Computed values

Compound, Symmetry, Functional, Remark, "E_mix (ref. CaYCo2Ge2 and CaLuCo2Ge2, both P-3m1) [meV atom⁻¹]"
Ca2Co4Ge4LuY, C2/m, r2SCAN meta-GGA, doubtful: the cell and its end members may not have kept one structure, 6.624